Computed values

Compound  Symmetry  Case  Theory  avg. NN distance rNN [Å]  Film thickness t from the outermost nuclear positions [Å]  Minimum atomic pair distance r_min [Å]
Ni2MnFe(110) slab  P4/mmm, No. 123  film thickness 7.4 Å  DFT-PBE  2.467  6.111  2.441